According to PET-OMat-S (machine-learned potential), Au3Ag4 (Immm) has a mean atomic volume of 17.8 Å3/atom.